AM05 predicts that a neutral Ga vacancy in Heusler LiPd2Ga [Fm-3m] (32-atom cell) (remark: doubtful) has a density of states within about 0.4 eV of the Fermi energy of 0.295 states/eV per atom.